formula & case & theory & remark & result \\
\hline
aqueous [Fe(C5H9NO2)(OH)(H2O)4]²⁺ & octahedral, sextet, ligand bound by 1 carboxyl O, protonated at amine N; ligand, in any protonation state: L-prolinate & ωB97M-V/SMD//B3LYP-D4 with no outer waters & - & Wiberg bond order of the Fe–O(carboxyl) bond 0.31; WBO(Fe–OH) 0.68; minimum iron–water Wiberg bond index 0.15; greatest Fe–O$_w$ Wiberg index among the water ligands 0.22 \\
[Fe(C$_3$H$_5$NO$_2$S)(H$_2$O)$_3$]+ in water & octahedral, sextet, ligand bound by 1 amine N, 1 carboxyl O and 1 thiol S; ligand, in any protonation state: L-cysteinate & ωB97M-V/SMD//B3LYP-D4 with no outer waters & a ligand is largely a radical, so the oxidation state is only formal & Wiberg bond order of the Fe–O(carboxyl) bond 0.28; Wiberg bond order of the Fe–N(amine) bond 0.26; Wiberg bond order from Fe to the ligand's thiol S 0.81; minimum iron–water Wiberg bond index 0.15; greatest Fe–O$_w$ Wiberg index among the water ligands 0.19 \\